Simulation summary

bare Ge(100) in the p(2×2) buckled-dimer reconstruction, C atom (bonded to N and 2 C; one of 2 alike) of intact adsorbed benzotriazole, adsorbed at an areal density of 0.78/nm² | r²SCAN ΔSCF on r²SCAN+rVV10 geometries (remark: not checked against measurements; less sure, as electrons probably drifted into a level that the hole pulls down) | core-level C 1s binding-energy shift (relative to C bonded to N and 2 C in gaseous benzotriazole, a mean over 2 such atoms) -0.14 eV | final-state (screening) part of the C 1s shift (relative to C bonded to N and 2 C in gaseous benzotriazole, a mean over 2 such atoms) -1.75 eV
InGaZnO4 (amorphous, quench rate = 3 K/ps), Ga atom (bonded to 4 O; 3.71 Å from the defect) at an O vacancy holding one H (charge +1; as H on metal; the missing O was bonded to 1 In, 1 Ga and 1 Zn; nearest metals Ga at 1.9 Å, Zn at 1.9 Å, In at 2.2 Å, Ga at 3.5 Å and Ga at 3.5 Å) | r2SCAN (remark: not checked against measurements; a learned potential made the glass; without the cell's charged background, about 0.2 eV higher per unit of positive charge; with the core hole its sign may differ) | ΔE_B(Ga 1s, initial state) with respect to the pristine-film Ga average 0.28 eV | Ga 1s binding energy shift in the initial-state approximation, relative to the same atom without the defect 0.10 eV
bare (001) surface of the monoclinic polymorph of ZrO2, ordered monolayer of the amine C6H7N (R-NH2 → RNH2*, R = phenyl), molecular coverage 2.48 nm⁻², 2 per periodic cell | BEEF-vdW on rev-vdW-DF2 geometries (remark: this kind of calculation missed its lab check; such changes were mostly too negative; the surface may rebuild to a lower form; includes a rearrangement of the surface) | ΔΦ (vacuum level shift, no band bending) -1.27 eV
chlorinated monoclinic HfO2(-111), with 9.2 Cl per nm², reaction Hf(CNCH3)* + 4 Cl* → Hf vacancy + HfCl4(CNCH3)(g) at a top Hf atom (originally bonded to 4 O and 3 Cl), 1.31 nm² cell | HSE06-D3(BJ)//r²SCAN+rVV10 (remark: not checked against measurements; includes the strain of a crowded layer; may include a rearrangement of the surface) | energy required for desorption of the etch product 2.36 eV
threefold-coordinated Si atom with one dangling bond and three O neighbours, near the interface between SiO2 and Si0.75Ge0.25(001) strained to the Si lattice, 3.6 Å into the amorphous SiO2 from interface 2, total charge 0, reaction: Si• + HCl → Si-Cl + H | LC-ωPBE (remark: one path at one site in one model; an end point may not be fully relaxed; not checked against measurements) | asymptotic reaction energy (separated reactants to separated products) -0.38 eV
bare monoclinic ZrO2(-111), reaction Zr(OiPr)3* + iPrOH(g) → Zr(OiPr)4* + H* (on O) at a top Zr atom (originally bonded to 6 O), 1.33 nm² cell | ωB97M-V//r²SCAN+rVV10 (remark: not checked against measurements; a state may be metastable; crowded by its periodic images; the last uptake includes an O atom's return to its site) | reaction energy ΔE for taking up the ligand -0.75 eV
gas-phase protolysis Ti(CH3)2Cp2 + HCOOH → Ti(HCOO)(CH3)Cp2 + CH4 | PBE0-D3(BJ)//ωB97X-D3(BJ) (remark: the same calculation in ωB97M-V missed its lab check on activation energies) | activation enthalpy at 298 K relative to the separated reactants on the singlet surface 22.5 kJ/mol
the reaction Ti(CH3CH(CH3)O)4(g) + 3 [Al(CH3)2Cl]2(g) → Al3Ti(s) + 3 Al(CH3)Cl2(g) + 4 CH3CHCH2(g) + 5/3 CH3CCH(g) + 4 CO(g) + 73/6 H2(g) | r²SCAN+rVV10//rev-vdW-DF2 (remark: this method missed its lab check, putting depositions too far uphill) | electronic energy change of the reaction, ΔE 25.28 eV | thermodynamic driving force as ΔG of reaction at 200 °C, each gas at 1 bar 8.96 eV | thermodynamic driving force as ΔG of reaction at 300 °C, each gas at 1 bar 6.17 eV | thermodynamic driving force as ΔG of reaction at 400 °C, each gas at 1 bar 3.38 eV